formula & symmetry & method & result \\
\hline
orthorhombic Al$_{4}$CoPdY$_{2}$ & Amm2 & r2SCAN & size of the Pd NMR quadrupolar coupling C$_{Q}$ 37.0 MHz; highest ν$_{NQR}$(Pd) 10.9 MHz \\
monoclinic Ca$_{2}$Ge$_{2}$Ni$_{3}$ & C2/m & r2SCAN & size of the Ge NMR quadrupolar coupling C$_{Q}$ 16.8 MHz; highest ν$_{NQR}$(Ge) 2.71 MHz \\
tetragonal Au$_{9}$SrZn$_{2}$ & I4$_{1}$/amd & r2SCAN & size of the Zn NMR quadrupolar coupling C$_{Q}$ 8.40 MHz; highest ν$_{NQR}$(Zn) 2.45 MHz \\
trigonal Cl$_{6}$CrRbSn & P312 & r2SCAN+U+rVV10 & size of the Cl NMR quadrupolar coupling C$_{Q}$ 19.7 MHz; highest ν$_{NQR}$(Cl) 11.0 MHz \\
orthorhombic Cu$_{2}$Ti$_{2}$Zn & Cmmm & r2SCAN & size of the Cu NMR quadrupolar coupling C$_{Q}$ 14.8 MHz; highest ν$_{NQR}$(Cu) 8.30 MHz; EFG V$_{zz}$ (Zn) 4.59 ×10²¹ V/m²; electric field gradient asymmetry η at the zinc nucleus 0.48; size of the Zn NMR quadrupolar coupling C$_{Q}$ 13.5 MHz; highest ν$_{NQR}$(Zn) 3.90 MHz \\
tetragonal Cu$_{6}$Ge$_{2}$P$_{3}$Sr$_{2}$ & I4/mmm & r2SCAN & size of the Ge NMR quadrupolar coupling C$_{Q}$ 52.7 MHz; highest ν$_{NQR}$(Ge) 8.78 MHz \\
LaIrPdSn2 & P21/m & r2SCAN & size of the Pd NMR quadrupolar coupling C$_{Q}$ 109 MHz; highest ν$_{NQR}$(Pd) 32.3 MHz \\
monoclinic CoGa$_{2}$Mg$_{8}$ & C2/m & r2SCAN & size of the Ga NMR quadrupolar coupling C$_{Q}$ 14.9 MHz; highest ν$_{NQR}$(Ga) 8.12 MHz \\